First-principles data

When Al_Si (site 3 of 3) in Si5GeSn4 (I-4m2) (substitution level 1/15) is calculated with r2SCAN meta-GGA, the lattice constant a is 4.191 Å, the lattice constant c is 29.81 Å, the mean distance from the doped site to its 4 nearest neighbours is 2.582 Å and the change in volume per atom is 0.611 %.
We ran r2SCAN meta-GGA on lithium barium zirconium sulfide (Li2Ba2ZrS5) (C2/m) and found that its hole mass (harmonic mean over directions) is 0.685 m_e.
When a (100)-cut slab of barium rhodium palladium antimonide (BaRhPdSb2) (about 9 Å thick, orientation given in the ordered crystal's axes, with iridium in place of the outermost rhodium) is calculated with HSE06 hybrid DFT, the density of states within about 0.2 eV of the Fermi level is 0.545 states/eV per atom.
When a neutral Pd vacancy in L12 YPd3 (Pm-3m) (32-atom cell, Pd-rich) is calculated with r2SCAN meta-GGA, the formation energy is 1.63 eV.